Computed values

Formula  Symmetry  System  Functional  Remark  Electron affinity [eV]
MgCdSSe(11-20)  P3m1  film 8.4 angstroms in thickness  DFT (PBE)  -  3.93
ordered AlP₀.₄As₀.₆(100)  I-4m2  film 7.9 angstroms in thickness  DFT (PBEsol)  -  4.40
In3GaTe4  -  sheet  r2SCAN meta-GGA  doubtful  3.98
potassium tetrafluorogallate(100)  I-4m2  film 7.4 angstroms in thickness  HSE06 hybrid DFT  -  2.92